Calculated properties

We ran r²SCAN+U+rVV10 on orthorhombic perovskite ScCrO3 and found that its closest approach in energy of the next band to the lowest conduction band in the vicinity of the CBM is 0.08 eV, its m*_e along the lightest axis is 1.33 m₀, its m*_e along the heaviest axis is 2.29 m₀, its energy of the lowest opposite-spin conduction state above the conduction band minimum is 0.00 eV, its interband spacing to the next-higher band at the electron band edge is 0.12 eV and its closest approach in energy of the top valence band to the next lower band around the VBM is 0.00 eV.
When monoclinic CdAlSbS (No. 9) is calculated with r²SCAN+rVV10, the closest approach in energy of the next band to the lowest conduction band in the vicinity of the CBM is 0.57 eV, the m*_e along the lightest axis is 0.13 m₀, the m*_e along the heaviest axis is 0.15 m₀, the energy of the lowest opposite-spin conduction state above the conduction band minimum is 0.00 eV, the interband spacing to the next-higher band at the electron band edge is 0.64 eV and the closest approach in energy of the top valence band to the next lower band around the VBM is 0.49 eV.